MnWO4 in Cmcm, neutral H interstitial, 36-atom cell, from the pure elements | r²SCAN+rVV10 (remark: not the ground state; doubtful: it includes the strain energy of another functional's geometry) | formation energy 1.31 eV
rhombohedral Ca₂MnRh₃ in R3̄m, V_Mn⁰, 36-atom supercell, referenced to the pure elements | PBEsol | formation energy 1.26 eV
Ba2Pd6BSb in C2/m, neutral B interstitial, 30-atom cell, from the pure elements | PET-OMat-S (machine-learned potential) (remark: doubtful) | formation energy 0.83 eV
tetragonal ZrAuAl₂ in P4/mmm, V_Au⁰, 32-atom supercell, referenced to the pure elements | rVV10 (remark: doubtful: it includes the strain energy of another functional's geometry) | formation energy 2.17 eV